Simulation summary

crystal & space group & case & theory & remark & result \\
\hline
TaWSe4 & - & sheet & GGA-PBEsol & - & near-Fermi-level density of states (DOS, window half-width ≈ 0.2 eV) 0.537 states/eV per atom \\
MoReS$_{4}$ & P$\bar{6}$m2, No. 187 & constrained to the MoReSe$_{4}$ lattice & r²SCAN+rVV10 & - & near-Fermi-level density of states (DOS, window half-width ≈ 0.2 eV) 0.336 states/eV per atom; DOS spin polarization near E$_{F}$ 36.46 %; largest on-site spin moment 0.554 μB \\
AgAl3 & I4/mmm & - & WC & - & near-Fermi-level density of states (DOS, window half-width ≈ 0.2 eV) 0.327 states/eV per atom; mean carrier speed at the Fermi energy 13.40 10⁵ m/s \\
HfMoN$_{2}$ & P$\bar{6}$m2, No. 187 & (0001) in-plane biaxial strain of -1% & GGA-PBEsol & - & near-Fermi-level density of states (DOS, window half-width ≈ 0.2 eV) 0.588 states/eV per atom; total energy per atom referenced to zero strain 3.572 meV/atom; average in-plane stress (σ$_{xx}$ + σ$_{yy}$)/2 (tensile > 0) -5.229 GPa \\
silver aluminum ditelluride (AgAlTe$_{2}$) & Amm2, No. 38 & under 0.5 GPa & rev-vdW-DF2 & - & near-Fermi-level density of states (DOS, window half-width ≈ 0.2 eV) 0.242 states/eV per atom; mean carrier speed at the Fermi energy 9.032 10⁵ m/s \\
Ti3Cr3S & Cm & +2.4% biaxial strain in the (010) plane & GGA-PBEsol & - & near-Fermi-level density of states (DOS, window half-width ≈ 0.2 eV) 0.769 states/eV per atom \\
L12 VRh$_{3}$ & - & ε = +2.4% along [001], all other strain components zero & LAK & - & near-Fermi-level density of states (DOS, window half-width ≈ 0.2 eV) 0.553 states/eV per atom; mean carrier speed at the Fermi energy 5.069 10⁵ m/s \\
Zr3Ta3Sn4 & Amm2 & on the lattice of Zr3Ta3Pb4 & vdW-DF-cx & - & near-Fermi-level density of states (DOS, window half-width ≈ 0.2 eV) 0.504 states/eV per atom \\
hexagonal molybdenum monophosphide & - & (10$\bar{1}$0) in-plane biaxial strain of -2% & r²SCAN & - & near-Fermi-level density of states (DOS, window half-width ≈ 0.2 eV) 0.380 states/eV per atom; mean carrier speed at the Fermi energy 6.335 10⁵ m/s; total energy per atom referenced to zero strain 18.47 meV/atom; average in-plane stress (σ$_{xx}$ + σ$_{yy}$)/2 (tensile > 0) -10.23 GPa \\
δ-molybdenum monocarbide & - & - & GGA-PBEsol & - & near-Fermi-level density of states (DOS, window half-width ≈ 0.2 eV) 0.621 states/eV per atom; mean carrier speed at the Fermi energy 5.977 10⁵ m/s \\
CuSnAl$_{2}$S$_{5}$ & P3m1, No. 156 & - & rev-vdW-DF2 & - & near-Fermi-level density of states (DOS, window half-width ≈ 0.2 eV) 0.319 states/eV per atom \\
CuZnO$_{2}$ & P3m1, No. 156 & - & GGA-PBE & - & near-Fermi-level density of states (DOS, window half-width ≈ 0.2 eV) 0.625 states/eV per atom; mean carrier speed at the Fermi energy 2.258 10⁵ m/s \\
hcp Al & P63/mmc & - & rSCAN & - & near-Fermi-level density of states (DOS, window half-width ≈ 0.2 eV) 0.383 states/eV per atom; mean carrier speed at the Fermi energy 15.40 10⁵ m/s \\
AuCu3-type ScIn3 & Pm-3m & - & LDA & doubtful & near-Fermi-level density of states (DOS, window half-width ≈ 0.2 eV) 0.515 states/eV per atom; mean carrier speed at the Fermi energy 5.725 10⁵ m/s \\
Ti$_{4}$O$_{5}$ & I4/m, No. 87 & under 6 GPa & GGA-PBE & - & near-Fermi-level density of states (DOS, window half-width ≈ 0.2 eV) 0.429 states/eV per atom \\
Ni2Pd2GeSi3 & Pm & on the lattice of Pt2Pd2GeSi3 & LDA & - & near-Fermi-level density of states (DOS, window half-width ≈ 0.2 eV) 0.338 states/eV per atom \\